Computed values

amorphous Al2O3 on amorphous InGaZnO4, Al atom (bonded to 4 O at 1.69 to 1.82 Å; 2.8 Å from the defect's centre; 4.0 Å into the amorphous Al2O3 from the interface) at an O vacancy with added N (charge +4; spin moment 1 μB; 1.5 Å into the amorphous Al2O3 from the interface) in a stack | PBEsol ΔSCF on HSE06 geometries (remark: atoms' shifts narrowly missed their lab check; one small model of the interface; the mean of any spin-split line; includes a wider rearrangement of the stack; an unsure alignment; atoms move off their sites; the frozen core made Al's shifts 12% off in test molecules) | core-level Al 2p binding-energy shift (relative to the mean line inside the amorphous Al2O3 without the defect): 0.56 eV
rhombohedral barium titanate (R3m, No. 160), substitutional Ag on the Ba site (Ag_Ba), growth conditions chosen to minimise the dopant's formation energy, chemical potentials of 0 eV (Ag) and -5.79 eV (Ba) referenced to the elements | r2SCAN with HSE06 band edges (remark: not checked against measurements) | formation energy with Fermi level at valence band top (charge +1): 1.17 eV | formation energy with Fermi level at valence band top (charge -1): 3.19 eV | formation energy with Fermi level in mid gap: 1.21 eV